Calculations on SnP in P-3m1 with DFT (PBEsol) yield a D_calc of 5.041 g/cm^3, an average nearest-neighbor distance ⟨dNN⟩ of 2.419 Å, a lattice parameter a of 4.100 Å, a cell parameter along the c axis of 6.775 Å and a minimum pair distance r_min around Sn sites of 2.653 Å. Experiment gives it a = 4.392, c = 6.04 Å (hexagonal). Experiment gives SnP (hexagonal) a density of 4.98 g/cm³ (298 K).
Calculations on PbTi2NbO6 in R32 with DFT (PBE) yield a D_calc of 6.810 g/cm^3, an average nearest-neighbor distance ⟨dNN⟩ of 2.006 Å, a lattice parameter a of 5.715 Å, a cell parameter along the c axis of 12.72 Å and a ⟨dNN⟩ (Nb site, 3-fold coordination) of 1.992 Å.
Calculations on Ga3Al2As3Bi2 in R3m with DFT (PBEsol) yield a D_calc of 5.724 g/cm^3, an average nearest-neighbor distance ⟨dNN⟩ of 2.515 Å, a lattice parameter a of 4.196 Å, a cell parameter along the c axis of 51.70 Å and a ⟨dNN⟩ (As site, 4-fold coordination) of 2.514 Å.
Calculations on Hf3Ta in Pmm2 with DFT (PBEsol) yield a D_calc of 14.51 g/cm^3, an average nearest-neighbor distance ⟨dNN⟩ of 2.952 Å, a lattice parameter a of 2.991 Å, a cell parameter along the b axis of 4.992 Å, a cell parameter along the c axis of 5.491 Å and a ⟨dNN⟩ (Ta site, 12-fold coordination) of 3.072 Å.
Calculations on Rh2Pt in R32 with DFT (PBEsol) (remark: doubtful) yield a D_calc of 15.64 g/cm^3.
With DFT (PBE), we obtain for LiBiHf2O6 in P4/mmm a D_calc of 8.012 g/cm^3, an average nearest-neighbor distance ⟨dNN⟩ of 2.212 Å, a lattice parameter a of 4.093 Å, a cell parameter along the c axis of 8.276 Å and a ⟨dNN⟩ (Hf site, 6-fold coordination) of 2.065 Å.
Calculations on TiNbCN in P3m1 with DFT (PBE) yield a D_calc of 6.368 g/cm^3, an average nearest-neighbor distance ⟨dNN⟩ of 2.205 Å, a lattice parameter a of 3.009 Å, a cell parameter along the c axis of 11.09 Å and a ⟨dNN⟩ (Nb site, 6-fold coordination) of 2.237 Å.
With DFT (PBE), we obtain for ScInAlN3 in C2/c a D_calc of 5.703 g/cm^3, an average nearest-neighbor distance ⟨dNN⟩ of 2.148 Å, a lattice parameter a of 5.456 Å, a cell parameter along the b axis of 9.493 Å, a cell parameter along the c axis of 5.493 Å and a lattice parameter β (conventional cell) of 110.5 degrees.
Calculations on 4H-zinc(II) sulfide in P6_3mc with DFT (PBEsol) yield a D_calc of 4.216 g/cm^3, an average nearest-neighbor distance ⟨dNN⟩ of 2.318 Å, a lattice parameter a of 3.783 Å, a cell parameter along the c axis of 12.39 Å and a minimum pair distance r_min around Zn sites of 2.317 Å. When ZnS (P63mc) is measured, a = 3.82, c = 12.48 Å (4H). When ZnS (wurtzite, P63mc) is measured, the density is 4.1 g/cm³ (300 K).
With DFT (PBE), we obtain for HfZrRe2Si2 in Pm a D_calc of 12.06 g/cm^3, an average nearest-neighbor distance ⟨dNN⟩ of 2.589 Å, a lattice parameter a of 6.974 Å, a cell parameter along the b axis of 6.837 Å, a cell parameter along the c axis of 6.979 Å and a lattice parameter β (conventional cell) of 119.9 degrees.
With DFT (PBEsol), we obtain for GaAlP2 in Pm (ordering with Pm symmetry, 56% of pairs unlike) a D_calc of 3.246 g/cm^3, an average nearest-neighbor distance ⟨dNN⟩ of 2.360 Å, a lattice parameter a of 6.677 Å, a cell parameter along the b axis of 3.860 Å, a cell parameter along the c axis of 9.445 Å and a lattice parameter β (conventional cell) of 90.05 degrees.
With DFT (PBEsol), we obtain for AgInAsCl in R3m a D_calc of 5.060 g/cm^3, an average nearest-neighbor distance ⟨dNN⟩ of 2.540 Å, a lattice parameter a of 4.263 Å, a cell parameter along the c axis of 20.84 Å and a ⟨dNN⟩ (Ag site, 4-fold coordination) of 2.638 Å.